DFT results

According to EAM (force field), Fe$_{5}$Pt$_{4}$Ni$_{4}$ (space group I4/m) has a shear modulus (VRH average) of 36.55 GPa, an E$_{Hill}$ of 102.8 GPa, an elastic stiffness coefficient c$_{11}$ of 204.7 GPa, an elastic stiffness coefficient c$_{12}$ of 168.6 GPa, an elastic stiffness coefficient c$_{13}$ of 166.8 GPa and an elastic stiffness coefficient c$_{33}$ of 235.2 GPa.